First-principles data

Fe2TiZr (space group P4/mmm, no. 123), (110) facet, 6.4 Å film
functional: r2SCAN
remark: doubtful
net magnetic moment: 0.44 μB per atom

ZnCuHf4 (space group P4/mmm, no. 123), substitutional Ni on the Cu site, 1 in 4
functional: PBEsol
density of states within about 0.4 eV of the Fermi level: 0.685 states/eV per atom